Within r²SCAN+rVV10, 64.6SiO$_{2}$·29.6MgO·5.8Al$_{2}$O$_{3}$ glass (remark: a learned potential made the glass) is found to have a dens. of 2.61 g/cc.

amorphous Si61Al39 oxynitride with 26% N was studied in r²SCAN+rVV10 (remark: a learned potential made the glass; this method failed its lab check; its conductivities tend to be low), where its harmonic (Allen-Feldman) thermal conductivity at 600 K equals 1.45 W/mK.

An interstitial Cu atom (Cu$_{i}$) in Hf$_{33.33}$O$_{66.67}$ glass was studied in hybrid DFT (HSE06) (remark: this method missed its lab check; a learned potential made the glass), where its spread (1σ) across sites of the vertical defect level above E$_{v}$ for charge +3 to +2 equals 0.19 eV, its spread (1σ) across sites of the vertical defect level above E$_{v}$ for charge +2 to +1 equals 0.42 eV, its spread (1σ) across sites of the vertical defect level above E$_{v}$ for charge +1 to +2 equals 0.27 eV, its spread (1σ) across sites of the vertical defect level above E$_{v}$ for charge 0 to +1 equals 0.26 eV, its spread (1σ) across sites of the vertical defect level above E$_{v}$ for charge 0 to -1 equals 0.17 eV and its spread (1σ) across sites of the vertical defect level above E$_{v}$ for charge -1 to 0 equals 0.17 eV.

Ir on Al's site in amorphous Al2O3 was studied in hybrid DFT (HSE06) (remark: this method missed its lab check; a learned potential made the glass), where its spread (1σ) across sites of the vertical defect level above E$_{v}$ for charge +2 to +1 equals 0.56 eV, its spread (1σ) across sites of the vertical defect level above E$_{v}$ for charge +1 to 0 equals 0.27 eV, its spread (1σ) across sites of the vertical defect level above E$_{v}$ for charge 0 to +1 equals 0.24 eV, its spread (1σ) across sites of the vertical defect level above E$_{v}$ for charge -1 to 0 equals 0.16 eV and its spread (1σ) across sites of the vertical defect level above E$_{v}$ for charge -2 to -1 equals 0.33 eV.

A S atom occupying an O site (S$_{O}$) in Hf$_{16.67}$Si$_{16.67}$O$_{66.67}$ glass was studied in hybrid DFT (HSE06) (remark: this method failed its lab check; a learned potential made the glass), where its standard deviation of the (+2/+1) charge transition level above the VBM across sites equals 0.52 eV, its standard deviation of the (+1/0) charge transition level above the VBM across sites equals 0.29 eV, its standard deviation of the (0/-1) charge transition level above the VBM across sites equals 0.25 eV and its standard deviation of the (+2/0) charge transition level above the VBM across sites equals 0.36 eV.

Within r²SCAN+rVV10, Si$_{0.81}$La$_{0.14}$Al$_{0.05}$O$_{0.655}$N$_{0.833}$ glass (remark: a learned potential made the glass; this method failed its lab check; its conductivities tend to be low) is found to have a harmonic (Allen-Feldman) thermal conductivity at 600 K of 1.21 W/mK.

84.6HfO$_{2}$·9.9La$_{2}$O$_{3}$·5.5BaO glass was studied in r²SCAN+rVV10 (remark: a learned potential made the glass), where its harmonic c$_{V}$ at 100 K equals 0.126 J g⁻¹ K⁻¹, its harmonic c$_{V}$ at 150 K equals 0.182 J g⁻¹ K⁻¹, its harmonic c$_{V}$ at 200 K equals 0.225 J g⁻¹ K⁻¹, its harmonic c$_{V}$ at 250 K equals 0.257 J g⁻¹ K⁻¹, its harmonic c$_{V}$ at 300 K equals 0.279 J g⁻¹ K⁻¹ and its harmonic c$_{V}$ at 400 K equals 0.308 J g⁻¹ K⁻¹.

Within hybrid DFT (HSE06), a Sc atom occupying an Al site (Sc$_{Al}$) in Zr$_{18.18}$Al$_{18.18}$O$_{63.64}$ glass (remark: this method missed its lab check; a learned potential made the glass; only 2 of 6 sites gave a value) is found to have a spread (1σ) across sites of the vertical defect level above E$_{v}$ for charge +1 to 0 of 0.27 eV.

72.9Nb$_{2}$O$_{5}$·14Ga$_{2}$O$_{3}$·13.1TiO$_{2}$ glass was studied in r²SCAN+rVV10 (remark: a learned potential made the glass; the cells have voids), where its dens. equals 4.34 g/cc.

Within r²SCAN+rVV10, 76.5HfO$_{2}$·16.7Al$_{2}$O$_{3}$·6.8La$_{2}$O$_{3}$ glass (remark: a learned potential made the glass; this method failed its lab check; its conductivities tend to be low) is found to have a harmonic (Allen-Feldman) thermal conductivity at 600 K of 0.973 W/mK.

Within DFT (r2SCAN), Mo$_{41}$W$_{19}$B$_{40}$ glass (remark: a learned potential made the glass; this method failed its lab check) is found to have a total thermal conductivity (T = 600 K) of 10.4 W/mK.

90.5Ta$_{2}$O$_{5}$·9.5ZrO$_{2}$ glass was studied in r²SCAN+rVV10 (remark: a learned potential made the glass), where its mass density ρ$_{m}$ equals 7.464 g/cc, its Young modulus equals 100.227 GPa, its average cation CN equals 5.692, its average nearest-neighbor bond length equals 1.964 Å and its per-atom formation energy equals -3.052 eV atom⁻¹.